DFT results

RPBE//r2SCAN+rVV10 predicts that the reaction Si(OH)(OtBu)3 → Si(OH)(OtBu)2* + OtBu* (Si(OH)(OtBu)3 = tris(tert-butoxy)(hydroxy)silane) on clean Ru(0001) surface (A = 1.01 nm² per cell) (remark: r2SCAN+rVV10 missed its lab check on barriers; crowded by its periodic images) has an activation barrier (from the adsorbed state) of 1.91 eV and a transition-state energy (relative to the separated reactants) of 2.56 eV.
RPBE//r2SCAN+rVV10 predicts that the reaction SiH3Cl(g) → SiH3* + Cl* (dissociative adsorption) at two neighbouring atoms of a step's edge (bare Si and bare Si) on otherwise H-covered Si(001)-2×1 with unrebonded SB steps (4.73 nm² cell) (remark: r2SCAN+rVV10 missed its lab check on barriers; a spin crossing wasn't calculated) has an activation barrier (from the adsorbed state) of 0.42 eV, a transition-state energy (relative to the separated reactants) of 0.67 eV, a reverse barrier of 2.18 eV and an overall barrier (largest rise from any state to a later one) of 0.67 eV.
r2SCAN+rVV10 gives the reaction SiHCl3(g) + H* → SiHCl2* + HCl(g) (exchange with a surface group; the two bonds swap partners) at a surface Ge atom next to Si on H-covered Si(001)-2×1 (2.36 nm² cell) (remark: not checked against measurements) an activation barrier (from the adsorbed state) of 1.77 eV, a transition-state energy (relative to the separated reactants) of 1.51 eV, a reverse barrier (from the adsorbed products) of 1.20 eV and an overall barrier (largest rise from any state to a later one, desorption included) of 1.77 eV.
r2SCAN+rVV10 gives the reaction MoO2Cl2 → MoO2Cl2* (between the inhibitors) at a full inhibitor layer of benzotriazole (bound by benzotriazole → C6H4N3* + ½ H2; 5.0 per nm²), less one molecule per cell, on clean (100) surface of TiN (A = 1.78 nm² per cell) (remark: not checked against measurements; its electronic state is in doubt; the top may be a constrained point on the way into the layer) an activation barrier (from the adsorbed state) of 1.00 eV.
r2SCAN+rVV10 predicts that the reaction TiCl4 → TiCl3* + Cl* on non-crystalline Al2O3 with 7.2 surface OH groups per square nanometer (A = 1.11 nm² per cell) (remark: this method missed its lab check on barriers; an unconfirmed saddle; one patch of a glass that a learned potential made; other bonds change too; the saddle may be that of another motion; the slab has a lower form) has an activation barrier (from the adsorbed state) of 0.39 eV and a transition-state energy (relative to the separated reactants) of -1.21 eV.
rev-vdW-DF2//r2SCAN+rVV10 gives the reaction In (adatom) + Sb (top layer) → In (top layer) + Sb (adatom) (an adatom's exchange into the top layer) on clean Sb-terminated Si(001)-(2×1) (A = 2.36 nm² per surface cell) (remark: not checked against measurements; its electronic state is in doubt) an activation barrier of 1.29 eV and a reverse barrier (from an intermediate) of 0.37 eV.
ωB97M-V//r2SCAN+rVV10 predicts that the reaction OctPO3H2 → C8H18O3P* + H* (by O-H scission, opening one of the surface's Si-N bonds; OctPO3H2 = octylphosphonic acid) on amorphous Si3N4 with surface densities of 4.3 NH2 and 4.3 NH per nm² (A = 2.33 nm² per cell) (remark: r2SCAN+rVV10 missed its lab check on barriers; a higher saddle may lie on the way; its edge-sharing tetrahedra may be unusually reactive; one patch of a glass that a learned potential made; the slab has a lower form) has an activation barrier (from the adsorbed state) of 0.05 eV, a transition-state energy (relative to the separated reactants) of -1.76 eV and a largest barrier from a minimum on the path itself of 0.22 eV.
HSE06-D3(BJ)//r2SCAN+rVV10 predicts that the etch step *In + *OH + HBr(g) → *In-Br + H2O(g) (HBr turning OH into H2O, with its Br going to In; once the site has reacted with 1 HBr) on clean surface of amorphous InGaZnO4 (surface area of 1.16 nm² per cell) (remark: not checked against measurements; one patch of a glass that a learned potential made; the reference surface relaxed to a lower form) has an activation barrier (from the adsorbed state) of 0.42 eV and a transition-state energy (relative to the separated reactants) of -0.27 eV.
RPBE//r2SCAN+rVV10 predicts that the ligand transfer O* + SO2Cl2 → O-SO2Cl* + Cl*, which hands Cl to a top Hf atom (originally bonded to 5 O) on clean surface of amorphous HfO2 (surface area of 1.19 nm² per cell) (remark: not checked against measurements; one patch of a glass that a learned potential made; this method's largest rise lies between other states) has an activation barrier (from the adsorbed state) of 0.39 eV, a transition-state energy (relative to the separated reactants) of 0.55 eV, a reverse barrier of 1.93 eV and an overall barrier (largest rise from any state to a later one) of 0.92 eV.
HSE06-D3(BJ)//r2SCAN+rVV10 gives the etch step (*O)2SiF2 + H2O(g) → (*O)SiF2(OH) + *OH (H2O breaking the Si-O back bond; once the site has reacted with 1 HF) on a-SiO2 slab carrying 1.4 free OH per nm² of surface (at the silicon atom that originally has 1.58 and 1.58 Å Si-F bonds and 1.59 and 1.60 Å Si-O bonds, losing the 1.60 Å bond, 1.45 nm² per cell) (remark: r2SCAN+rVV10 missed its lab check on barriers; one patch of a glass that a learned potential made; one site of one small amorphous model; the surface is metastable, as it has a lower form) an activation barrier (from the adsorbed state) of 1.05 eV, a transition-state energy (relative to the separated reactants) of 0.70 eV, a reverse barrier of 0.76 eV and an overall barrier (largest rise from any state to a later one) of 1.05 eV.
r2SCAN+rVV10 gives the etch step *MoCl3 + *Cl → MoCl4(g) (the Mo is an adatom, and takes Cl from the terrace) on Mo(110) with 3.6×10¹⁴ Cl/cm² on its terrace (surface area of 1.12 nm² per cell) (remark: not checked against measurements) an activation barrier of 0.65 eV.
r2SCAN+rVV10 gives the reaction C6H6N* + H2O → aniline + OH* at a full inhibitor layer of aniline (bound by aniline + OH* → C6H6N* + H2O; 3.9 per nm²) on non-crystalline Ta2O5 with 4.7 surface OH groups per square nanometer (A = 1.27 nm² per cell) (remark: this method missed its lab check on layers' densities and losses; one patch of a glass that a learned potential made; the slab has a lower form) an activation barrier (from the adsorbed state) of 0.60 eV, a transition-state energy (relative to the separated reactants) of -0.31 eV, a reaction energy (from the separated reactants to the adsorbed products) of -1.32 eV, a reaction energy (from the separated reactants to the separated products) of 0.04 eV and a desorption energy of the gaseous product of 1.36 eV.
HSE06-D3(BJ)//r2SCAN+rVV10 predicts that the reaction O-H* + Ru(EtCp)(NC4H4) → O-Ru(EtCp)* + pyrrole (Ru(EtCp)(NC4H4) = (ethylcyclopentadienyl)(pyrrolyl)ruthenium) on amorphous MoO3 slab with a surface OH density of 4.1 per nm², modeling the native oxide on molybdenum (A = 1.46 nm² per cell) (remark: r2SCAN+rVV10 missed its lab check on barriers; from a constrained structure, not a true saddle; one patch of a glass that a learned potential made) has an activation barrier (from the adsorbed state) of 1.06 eV and a transition-state energy (relative to the separated reactants) of -0.28 eV.
r2SCAN on r2SCAN+rVV10 geometries predicts that the reaction Si-N + NH3 → Si-NH2 + H-N of one molecule with one Si-N bond in amorphous Si2N2O (at the bond with the lowest transition state found) (remark: barely checked against measurements; a learned potential made the glass; probably about 0.2 eV too low, to judge by coupled cluster on molecules) has an activation barrier (from the molecule's lowest state beside the bond) of 0.43 eV.
HSE06-D3(BJ)//r2SCAN+rVV10 predicts that the reaction H(g) + CH3* → CH2* + H2(g) (abstraction by a radical) at a surface C atom on otherwise H-passivated 4H-SiC(000-1) (adjacent C-H group, surface supercell of 0.98 nm²) (remark: r2SCAN+rVV10 missed its lab check on barriers) has an activation barrier (from the adsorbed state) of 0.21 eV, a transition-state energy (relative to the separated reactants) of 0.17 eV, a reverse barrier (from the adsorbed products) of 0.49 eV and an overall barrier (largest rise from any state to a later one, desorption included) of 0.21 eV.
optB88-vdW//r2SCAN+rVV10 predicts that the reaction MoF6 → MoF6* (between the inhibitors) at a full inhibitor layer of acetylacetone (enol) (bound by Hacac → C5H7O2* + ½ H2; 2.7 per nm²) on clean W(110) surface (A = 1.48 nm² per cell) (remark: not checked against measurements; the adsorbed precursor is ionized, so this holds only at about one per cell; the inhibitors move aside, over an unknown barrier; the top may be a constrained point on the way into the layer) has an activation barrier (from the adsorbed state) of 0.75 eV.
ωB97M-V//r2SCAN+rVV10 gives the reaction Hf(OiPr)4 → Hf(OiPr)3* + OiPr* (Hf(OiPr)4 = tetraisopropoxohafnium) on model native oxide of W: a-WO3, 4.1 OH nm⁻² (A = 1.46 nm² per cell) (remark: r2SCAN+rVV10 missed its lab check on barriers; one patch of a glass that a learned potential made) an activation barrier (from the adsorbed state) of 1.06 eV and a transition-state energy (relative to the separated reactants) of -1.38 eV.
rev-vdW-DF2//r2SCAN+rVV10 gives the etch step NF3(g) → F (on 2 Mo) + NF2 (near the surface, with no covalent bond to it) (NF3 breaking its N-F bond) on monolayer MoS2, with one top S in 16 missing (1.40 nm² cell) (remark: not checked against measurements; the path was followed in a higher electronic state) an activation barrier (from the adsorbed state) of 0.16 eV, a transition-state energy (relative to the separated reactants) of -0.02 eV, a reverse barrier of 1.63 eV and an overall barrier (largest rise from any state to a later one) of 0.16 eV.
HSE06-D3(BJ)//r2SCAN+rVV10 predicts that the reaction H* + H* → H2(g) (recombinative desorption) at an adatom and the nearest rest atom (N-H and Ga-H) on GaN (0001) growth surface, 2×2, with N adatoms and H surface coverage (A = 1.05 nm² per surface cell) (remark: r2SCAN+rVV10 missed its lab check on barriers) has an activation barrier of 3.20 eV and a reverse barrier (from the adsorbed products) of 0.25 eV.
HSE06-D3(BJ)//r2SCAN+rVV10 with a ωB97M-V cluster correction predicts that the reaction SiH2Cl2(g) → SiHCl2* + H* (dissociative adsorption) at the two atoms of one dimer (bare Ge and bare Ge) on otherwise H-covered Ge(001)-2×1 (2.56 nm² cell) (remark: r2SCAN+rVV10 missed its lab check on barriers) has an activation barrier (from the adsorbed state) of 0.75 eV, a transition-state energy (relative to the separated reactants) of 0.18 eV, a reverse barrier of 2.09 eV and an overall barrier (largest rise from any state to a later one) of 0.75 eV.
rev-vdW-DF2//r2SCAN+rVV10 predicts that the reaction C2H5* → H* + C2H4(g) (β-hydride elimination; the group's β H atom goes to a surface As atom that is bonded to its site) at two bonded surface atoms (Ga-C2H5 and bare As) on otherwise bare GaAs(110) (A = 1.35 nm² per surface cell) (remark: not checked against measurements) has an activation barrier of 1.55 eV, a reverse barrier (from the adsorbed products) of 0.44 eV and an overall barrier (largest rise from any state to a later one, desorption included) of 1.55 eV.
optB88-vdW//r2SCAN+rVV10 gives the reaction Ru(C6H6)(chd) → C12H13Ru* + H* (by C-H scission, and then H2O leaves to the gas, taking the surface's OH with it; Ru(C6H6)(chd) = (benzene)(1,3-cyclohexadiene)ruthenium) on model native oxide of Cu: Cu2O(100), bridging OH coverage 5.6 per nm² (A = 1.43 nm² per cell) (remark: r2SCAN+rVV10 missed its lab check on barriers; a lower path may exist) an activation barrier (from the adsorbed state) of 1.58 eV and a transition-state energy (relative to the separated reactants) of 0.61 eV.